Calculated properties

[HSE06] low quartz (SiO2), Os dopant on a Si site, net spin 3 μB at charge -1 and 2 μB at charge -2, in a metastable form at charge -2: transition level above valence band (-1/-2) = 7.38 eV, transition level below conduction band (-1/-2) = 0.44 eV
[HSE06] O-site N dopant in a-InGaZnO4, at an O site originally bonded to Ga at 1.84 Å, Ga at 1.88 Å, Zn at 2.03 Å (remark: a learned potential made the glass; not checked against measurements, and a related check on crystals missed; one site in one model): transition level above valence band (+1/-1) = 1.67 eV